First-principles data

[r2SCAN meta-GGA] TaN (space group P-6m2), free-standing 1.3 nm thick (0001) film, 9 atomic layers, both faces Ta-terminated, with 6.7 H atoms/nm² adsorbed in an ordered layer on the top face (remark: this method missed its lab check on elements' work functions): average work function of the top and bottom surfaces = 4.99 eV
[LAK ΔSCF on r2SCAN geometries] amorphous phase of In-Ga-Zn-O with 4:1:1 cation stoichiometry, O atom (neighbours In at 2.09 Å (which has 4 O), In at 2.17 Å (6 O), In at 2.19 Å (5 O), In at 2.27 Å (6 O)), pristine structure from quench run 7 (remark: not checked against measurements; a learned potential made the glass): ΔBE(O 1s) relative to the O mean in the defect-free film = 0.42 eV
[harmonic transition-state theory on rev-vdW-DF2] elementary step H2O2* + Cl* → OOH* + HCl* on Co(0001) (remark: this method missed its lab check on barriers; only an estimate, as no saddle converged; a reactant or product has no intact minimum): log10 of the forward rate constant in s⁻¹ at 200 °C, per site at unit coverages = 1.9, log10 of the forward rate constant in s⁻¹ at 300 °C, per site at unit coverages = 3.8, log10 of the forward rate constant in s⁻¹ at 400 °C, per site at unit coverages = 5.1
[r2SCAN+rVV10] HfF4(-111) facet, reaction Hf* + 4 F* + 2 HCl(g) → Hf vacancy + HfF2Cl2(g) + 2 HF(g) at a top Hf atom (originally bonded to 6 F), in-plane supercell area: 1.78 nm2 (remark: this method missed its lab check on which materials etch): overall reaction energy per removed atom = 3.33 eV
[transition-state theory on rev-vdW-DF2//r2SCAN+rVV10] α-cristobalite SiO2(101) terminated by 4.9 non-geminal single silanol groups per nm², reaction O-Sb(OEt)2* + H2O + H2O → O-Sb(OH)(OEt)* + EtOH + H2O (co-reactant's ligand exchange; following O-H* + Sb(OEt)3 → O-Sb(OEt)2* + EtOH; the grafted Sb is bonded to one O of the surface), 1.63 nm² simulation cell (remark: r2SCAN+rVV10 missed its lab check on barriers; the products lie above the transition state): base-10 logarithm of the rate constant (s⁻¹) at 100 °C, with the adsorbed state as the initial state = 3.4, base-10 logarithm of the rate constant (s⁻¹) at 200 °C, with the adsorbed state as the initial state = 5.1, base-10 logarithm of the rate constant (s⁻¹) at 300 °C, with the adsorbed state as the initial state = 6.3, base-10 logarithm of the rate constant (s⁻¹) at 400 °C, with the adsorbed state as the initial state = 7.1
[GGA-PBEsol] Re_4 on single-layer WS2, lowest-energy geometry found, no chemical reaction with the support (remark: the same calculation in r2SCAN+rVV10 missed its lab check; the intact adatom is only metastable; rests on an intact structure that is metastable against reacting with the surface): per-atom dissociation energy of the supported cluster into isolated adatoms = 3.07 eV, energy required to detach a single atom from the cluster onto the bare surface as an isolated adatom = 4.74 eV
[HSE06 + one-dimensional multiphonon theory] 3C-SiC, point defect V_C, μ_tot(q = +1) = 1 μB, μ_tot(q = 0) = 0 μB (remark: other routes probably dominate; depends on where the coupling is taken; such values missed their lab check badly, and real capture can be far faster): direct NMP electron capture cross section, 300 K, charge state +1 = 2.8e-19 cm², direct NMP electron capture cross section, 150 K, charge state +1 = 5.4e-19 cm², direct NMP electron capture cross section, 450 K, charge state +1 = 1.8e-19 cm², electron trapping coefficient at room temperature via direct multiphonon emission, trap charge state +1 prior to capture = 5.8e-12 cm³/s, apparent activation energy for thermally activated electron capture, from σ_n(T) near 300 K, capture at charge +1 = -0.03 eV
[harmonic transition-state theory on optB88-vdW//rev-vdW-DF2] reaction Rh(MeCp)(chd)* → Rh(chd)* + (MeCp)* on Rh(211), chd: 1,3-cyclohexadiene (remark: the same calculation in rev-vdW-DF2 missed its lab check on barriers; an adsorbate's ring lies on the surface, and has nearly left its metal; no saddle, as the path falls straight to the products): 200 °C forward rate constant, log10(k/s⁻¹) = 12.2, 300 °C forward rate constant, log10(k/s⁻¹) = 12.4, 400 °C forward rate constant, log10(k/s⁻¹) = 12.5
[rev-vdW-DF2] reaction Ti(N(CH3)2)2Cl2* → Ti(N(CH3)2)2Cl* + Cl* on Si/Ti-terminated C54-TiSi2(131) (axes a < b < c) (remark: this method missed its lab check; the saddle has no imaginary mode on a rigid slab; it probably has a faster way to split): barrier height from the adsorbed reactant to the transition state = 0.52 eV, energy of the activated complex relative to the reactant in the gas phase = -2.78 eV
[LAK on r2SCAN geometries] amorphous phase of In-Ga-Zn-O with 2:3:1 cation stoichiometry, O atom (bonded to 3 Ga; 3.52 Å from the defect) at an O vacancy (charge +2; the missing O was bonded to 2 In and 2 Ga; nearest metals Ga at 2.2 Å, In at 2.4 Å, In at 2.5 Å, Ga at 3.0 Å and Ga at 3.3 Å) (remark: such values missed their lab check; a learned potential made the glass): NQCC C_Q for ¹⁷O = 5.22 MHz
[r2SCAN+rVV10] La/W-codoped ZrO2 in the antipolar Pbca phase, 12.5 cation% La and 6.25 cation% W, no applied stress, one SQS realization with cell contents Zr26La4W2O64: cell volume normalised by the number of cation sites = 35.06 Å^3
[PBEsol on HSE06 geometries] ferroelectric orthorhombic HfO2, Ta_Hf-La_Hf complex, q = +1, S = 1/2, approximately C1 symmetry (remark: a lower, rearranged state exists; the electron may be partly the host's own): spin population summed over all Hf atoms = -0.01 electrons, spin population summed over all La atoms = 0.04 electrons, spin population summed over all O atoms = 0.98 electrons, spin population summed over all Ta atoms = 0.00 electrons
[HSE06 on r2SCAN+rVV10 geometries] antipolar Pbca phase of ZrO2 with Be substituted on 3.12% of the cation sites and 1.56% of the O sites vacant for charge compensation, epitaxially strained to the (111) plane of the polar phase at 0% biaxial strain, in its own lowest-energy orientation, single Zr31BeO63 SQS (remark: not checked against measurements): calculated band-gap energy (counting any defect levels) = 5.32 eV
[r2SCAN ΔSCF on r2SCAN+rVV10 geometries] clean Cu(111), C atom (bonded to N and 3 C; one of 2 alike) of intact adsorbed SiH2(NHtBu)2, θ = 0.67 nm⁻² (remark: not checked against measurements): initial-state part of the C 1s shift (relative to C bonded to N and 3 C in gaseous SiH2(NHtBu)2, after adding the adsorbate-free surface's work function) = 1.30 eV
[r2SCAN meta-GGA] CdTe (F-43m) at a substitutional Br doping level of 4.5×10²⁰ cm⁻³ (Te-site dopant fraction x = 3.12%), neutral dopants in a periodic supercell, lattice constants fixed at the undoped r2SCAN+rVV10 values, without SOC (remark: not checked against measurements): cell volume times rms matrix element of the dopant potential between conduction states separated by 0.48 Å⁻¹ and lying 1.21 eV from the band edge = 81 eV Å³
[r2SCAN+rVV10] clean Mo(110), C atom (bonded to 2 H, N and C) of intact adsorbed (3-aminopropyl)triethoxysilane, θ = 0.65 nm⁻²: smallest bonded C–H distance = 1.09 Å, longest C–H bond = 1.11 Å, d(C–N) = 1.48 Å, bond distance R(C–C) = 1.52 Å, height relative to the topmost heavy atom of the surface before adsorption = 3.0 Å
[r2SCAN meta-GGA] amorphous InGaO_x (In/Ga = 3/1), Ga atom (bonded to 4 O; to 5 O without the defect; 3.92 Å from the defect) at interstitial H (charge -1; as a hydroxyl; nearest metals Ga at 2.4 Å, In at 2.6 Å, In at 2.7 Å, In at 2.8 Å and In at 2.9 Å) (remark: such values missed their lab check; a learned potential made the glass; metals trap two of the electrons, and in HSE06 such forms are almost never as stable as charge +1; includes a lasting rearrangement of the glass; the sign means little, as η is near 1): C_Q(⁷¹Ga) = 19.4 MHz, EFG asymmetry parameter η = 0.91
[HSE06 on r2SCAN geometries] AlAs (space group F-43m), interstitial Cu at the As core of the perfect 60° dislocation, Burgers vector 1/2⟨110⟩, line along ⟨110⟩, glide plane (111), core structure: glide set, with a 5/7 ring and a single period, one defect per 16.1 Å of line (remark: not checked against measurements): lowest-formation-energy charge state in the dislocation core, E_F at midgap = 1 e, most stable charge state in the bulk with the Fermi level at mid-gap = 1 e
[HSE06 hybrid DFT] amorphous ZrO2 on amorphous SiO2, O atom (bonded to 3 Zr at 1.96 to 2.18 Å; 3.3 Å from the defect's centre; 1.6 Å into the amorphous ZrO2 from the interface) at an O vacancy (charge +2; 2.8 Å into the amorphous ZrO2 from the interface) in a stack (remark: one small model of the interface; includes a wider rearrangement of the stack; atoms move off their sites): q_O (IAO, ground state) = -0.77 e
[DD-r2SCAN] ordered Hf0.5Zr0.5O2 (space group Pc, No. 7), H_i-W_Hf complex, spin magnetic moments of 1 and 2 μB in charge states 0 and -1, respectively, metastable in charge state -1 (remark: the carrier changes its orbital on the way; one vibration describes it poorly; from an extrapolated curve; such barriers missed their lab check, and real ones can be far lower): electron capture barrier E_b (classical, CCD, initial charge state q = 0) = 0.00 eV
[DD-r2SCAN] diamond cubic Si (space group Fd-3m), interstitial Si, net spin 0 μB at charge 0 and 1 μB at charge -1: (0/-) defect level above the top of the valence band = 1.04 eV, (0/-) defect level below the bottom of the conduction band = 0.11 eV
[r2SCAN meta-GGA] trigonal Al3Ni2 (space group P-3m1, No. 164), point defect Ar_i, ground-state site, Ar next to 4 Al and 1 Ni, Al/Ni displaced from lattice positions: ħω_min of the three Ar normal modes (frozen host) = 21 meV, energy quantum of the second-highest of the three localised argon vibrations with the host held fixed = 26 meV, energy of the highest of the three local vibrational modes of Ar in a frozen host lattice = 36 meV
[RPBE] diffusion of the Cu self-interstitial in bulk θ-CuAl2 (remark: the same calculation in r2SCAN missed its lab check): activation energy for migration = 0.60 eV
[transition-state theory on HSE06-D3(BJ)//r2SCAN+rVV10] bare Ge(111)-(2×2) surface with adatoms, reaction B(CH3)3(g) → B(CH3)2* + CH3* (dissociative adsorption; B(CH3)2 goes to the Ge rest atom and CH3 to the Ge adatom) at an adatom and the nearest rest atom (bare Ge and bare Ge), 1.66 nm² simulation cell (remark: r2SCAN+rVV10 missed its lab check on barriers): base-10 logarithm of the rate constant (s⁻¹) at 300 °C, with the adsorbed state as the initial state = 4.6, base-10 logarithm of the rate constant (s⁻¹) at 400 °C, with the adsorbed state as the initial state = 5.8, base-10 logarithm of the rate constant (s⁻¹) at 500 °C, with the adsorbed state as the initial state = 6.8